Calculated properties

Crystal; Space group; Functional; Remark; ω_max(Γ) [1/cm]
YCu3P2; C2/m; PET-OMat-S (machine-learned potential); without LO-TO splitting; 336
HfZrO; P3m1; SevenNet-0 (machine-learned potential); without LO-TO splitting; 304
MgLa3Y2; P4/mmm; MACE-MPA-0 (machine-learned potential); without LO-TO splitting; 185
InAl3As2Sb2; P3m1; DFT-PBEsol; without LO-TO splitting; 339
HfZr4N; P-1; PET-OMAD-S (machine-learned potential); without LO-TO splitting; 533
ZrCuGaSe3; Cmcm; PET-OMAD-S (machine-learned potential); without LO-TO splitting; 231
MgAg4Al2; R-3m; EAM (force field); "doubtful: it relaxed to a cell whose proportions differ from the given one's by over 8%; without LO-TO splitting"; 279
VRh3Ga2; P4/mmm; SevenNet-l3i5 (machine-learned potential); without LO-TO splitting; 270
Ti2PtNiAl2; P-6m2; MACE-MPA-0 (machine-learned potential); without LO-TO splitting; 346
Hf2NbWC4; C2/m; DFT-PBEsol; without LO-TO splitting; 699
Ba2PdSe; R-3m; SevenNet-l3i5 (machine-learned potential); without LO-TO splitting; 100
V8Sn; I4/mmm; DFT-PBEsol; without LO-TO splitting; 341
InSb3S6; P2_1/m; PET-OMAD-S+D3(BJ) (machine-learned potential); without LO-TO splitting; 322
WVO4; Pmn2_1; DFT-PBEsol; "doubtful; without LO-TO splitting"; 704
FePtCu2; I-4m2; SevenNet-0 (machine-learned potential); without LO-TO splitting; 199
La2Ir2Ni; Immm; DFT-PBEsol; without LO-TO splitting; 241
Sc6RuP2; P-62m; MACE-MPA-0 (machine-learned potential); without LO-TO splitting; 245
AgInSn; F-43m; WC; without LO-TO splitting; 133
MnCo2Al3; P4/mmm; DFT (r2SCAN); "doubtful; without LO-TO splitting"; 414
MgZrRuRh; F-43m; DFT-PBEsol; without LO-TO splitting; 307
TaNb2Mo3; Amm2; DFT-PBEsol; without LO-TO splitting; 256
Pd5Se4; P2_1/c; DFT (r2SCAN); without LO-TO splitting; 238
In2Al3Sb5; I-4m2; DFT-PBEsol; without LO-TO splitting; 320
VPd5Au2; I4/mmm; DFT-PBEsol; without LO-TO splitting; 224
SrPtO3; R-3; SevenNet-0 (machine-learned potential); without LO-TO splitting; 581
TiRuFeAl; F-43m; DFT (r2SCAN); without LO-TO splitting; 334
Heusler HfPd2Sn; Fm-3m; DFT-PBEsol; without LO-TO splitting; 147
Ti5PdSb2; I4/mcm; SevenNet-l3i5 (machine-learned potential); without LO-TO splitting; 295
Ra2SrPtO6; Fm-3m; DFT-PBEsol; without LO-TO splitting; 717
Zr3Ta2C5; C2/m; DFT-PBEsol; without LO-TO splitting; 657
RaGaAs; P3m1; DFT-PBEsol; without LO-TO splitting; 166
BaPbHgO2Br2; Cm; MACE-MPA-0+D3(BJ) (machine-learned potential); without LO-TO splitting; 521